First-principles data

MoSi2-type PdTi2 (I4/mmm), Pt substitutional on Ti, substitution level 1/18; GGA-PBEsol; substitution energy -0.4 eV
In4S2Se3Te (Pm), sheet, 1 layer; SG4 (remark: doubtful: it includes the strain energy of another functional's geometry); formation energy -0.4 eV per atom
tetragonal AlPd5Zn4(110) (P4/mmm), slab thickness = 4.4 Å; BEEF-vdW; density of states within about 0.2 eV of the Fermi level 0.451 states/eV per atom
Ca2SrZn2, film with its surfaces parallel to the (100) planes, film thickness ~9 Å, plane indexed on the ordered lattice; HSE06; density of states within about 0.2 eV of the Fermi level 0.779 states/eV per atom
Ta3Al2C (P4132); SCAN (remark: doubtful: it includes the strain energy of another functional's geometry); formation energy -0.5 eV per atom
monoclinic Mg2Pb5S5Se2 (Cm); optB88-vdW; calculated widest gap near the Fermi level 0.341 eV; calculated gap between filled and empty levels 0.341 eV
tetragonal Cu4Ni (I4/m); LDA; density of states within about 0.2 eV of the Fermi level 0.419 states/eV per atom
D019 InTi3, Cd substitutional on In, substitution level 1/6; HSE06; density of states within about 0.4 eV of the Fermi level 0.739 states/eV per atom
orthorhombic IrYZn (Cmcm), neutral Y antisite on the Zn site, 36-atom supercell; r²SCAN; mean outward shift of the defect site's first shell of neighbours 0.112 Å; largest shift of a host atom 0.126 Å
SrCaPtAu (F-43m), (110) surface, 10.2 Å film; PET-OMAD-S (machine-learned potential); surface energy 0.5 J/m²
tetragonal InMg2Pd (P4/mmm); GGA-PBEsol; volume 18 Å³ per atom
BaSc2As2 (I4/mmm); PET-OMat-S (machine-learned potential); bulk modulus 39 GPa
Ta7VC8 (P-1), N substituting for C (site 4 of 4), 1 in 16; r2SCAN+SOC (remark: doubtful: it includes the strain energy of another functional's geometry); substitution energy -1.1 eV
ramsdellite-type titanium dioxide, As substitutional on O (site 1 of 2), substitution level 1/16; r²SCAN; substitution energy 7.2 eV
monoclinic CoNiZr2(010) (P2_1/m), slab thickness = 6.0 Å; LDA; work function 4.2 eV
CoHf2Ni6, film with its surfaces parallel to the (001) planes, thickness t ≈ 12 Å (ordered-cell indices), Ru substitution at the outermost Ni sites; PBEsol+DMFT; calculated band gap 0.0 eV